Rb3CdH5 [I4/mcm] | DFT (r2SCAN) | static k value 8.1
SiSSe [Cc] | PET-MAD-S 1.6 (machine-learned potential) | ΔE_f -0.63 eV per atom